Mn3Pa2O8 (C2/m) was studied in r2SCAN+U, where its mean electron effective mass equals 3.30 electron masses.

CsSrScF6 (Imma) was studied in DFT-r2SCAN, where its mean electron effective mass equals 3.30 electron masses.

Cs2RbK2ReO6 (C2/m) was studied in DFT-r2SCAN, where its mean electron effective mass equals 1.00 electron masses.

K4OSe (P2_1/c) was studied in r2SCAN+rVV10, where its mean electron effective mass equals 0.38 electron masses.

C11H18O4 (P-1) was studied in r2SCAN+rVV10, where its mean electron effective mass equals 8.60 electron masses.

Within r2SCAN+rVV10, K4I3Cl (Cmmm) is found to have a mean electron effective mass of 0.38 electron masses.

Na2Cr2O7·2H2O (P2_1) was studied in DFT-r2SCAN, where its mean electron effective mass equals 43.00 electron masses.

CuScTe2 (P3m1) was studied in r2SCAN+rVV10, where its mean electron effective mass equals 0.66 electron masses.

Sr8Bi4H2O (I4/mmm) was studied in r2SCAN+rVV10, where its mean electron effective mass equals 0.72 electron masses.

Li3Er2BiS6 (C2/m) was studied in DFT-r2SCAN, where its mean electron effective mass equals 0.62 electron masses.

Within r2SCAN+U, Sr3CoScO6 (R-3c) is found to have a mean electron effective mass of 9.30 electron masses.

Within r2SCAN+rVV10, GeTe2 (Fdd2) is found to have a mean electron effective mass of 0.94 electron masses.

Within DFT-r2SCAN, K2SeF6 (P-3m1) is found to have a mean electron effective mass of 1.80 electron masses.

C3H7ClFN (P2_1/c) was studied in r2SCAN+rVV10, where its mean electron effective mass equals 1.50 electron masses.

Within r2SCAN+rVV10, (H3O)SbF6 (I2_13) is found to have a mean electron effective mass of 0.81 electron masses.

Within r2SCAN+rVV10, Pb2CuO2BrCl (Cm) is found to have a mean electron effective mass of 1.80 electron masses.

Sr2NiIrO6 (Fm-3m) was studied in r2SCAN+U, where its mean electron effective mass equals 4.60 electron masses.

Within r2SCAN+rVV10, PtF4 (Cmce) is found to have a mean electron effective mass of 2.10 electron masses.

Na2Sr3ThS6 (C2/m) was studied in r2SCAN+rVV10, where its mean electron effective mass equals 0.57 electron masses.

Within DFT-r2SCAN, YSb3O9 (Cmcm) is found to have a mean electron effective mass of 0.38 electron masses.

Within r2SCAN+U, Mn12O7F17 (P1) is found to have a mean electron effective mass of 5.20 electron masses.

Within r2SCAN+rVV10, C18H13BrS (P-1) is found to have a mean electron effective mass of 12.00 electron masses.

BaV10O17 (C2/c) was studied in r2SCAN+U, where its mean electron effective mass equals 9.80 electron masses.

Bi6GeSe10 (R-3m) was studied in r2SCAN+rVV10, where its mean electron effective mass equals 0.19 electron masses.

Within DFT-r2SCAN, Na2Cr2HfS6 (C2/m) is found to have a mean electron effective mass of 3.10 electron masses.

Within DFT-r2SCAN, Sr2CuGaO3S (P4/nmm) is found to have a mean electron effective mass of 0.32 electron masses.

Cs2MoC2O4S5 (Pna2_1) was studied in DFT-r2SCAN, where its mean electron effective mass equals 13.00 electron masses.

Within DFT-r2SCAN, SrLa2ThN4 (Fmm2) is found to have a mean electron effective mass of 0.95 electron masses.

Within r2SCAN+rVV10, Rb3AcO3 (Imma) is found to have a mean electron effective mass of 0.47 electron masses.

Within r2SCAN+U, Ca3Mn2W2O12 (P1) is found to have a mean electron effective mass of 1.00 electron masses.

Rb2ThI2Cl4 (I4/mmm) was studied in r2SCAN+rVV10, where its mean electron effective mass equals 17.00 electron masses.

MgZnTi2O6 (C2/c) was studied in DFT-r2SCAN, where its mean electron effective mass equals 3.40 electron masses.